{"formula": "SnZn5Li6", "sg": "Immm", "xc": "GGA-PBEsol", "formation energy from the elements [eV atom⁻¹]": -0.18}
{"formula": "Ba2SiTe4", "sg": "Ama2", "xc": "GGA-PBEsol", "formation energy from the elements [eV atom⁻¹]": -1.05}
{"formula": "GaSi3C3N", "sg": "Pm", "xc": "RPA@r²SCAN", "formation energy from the elements [eV atom⁻¹]": -0.43}
{"formula": "Sn4SbAs2", "sg": "I-42m", "xc": "LDA", "remark": "doubtful: it includes the strain energy of another functional's geometry", "formation energy from the elements [eV atom⁻¹]": 0.02}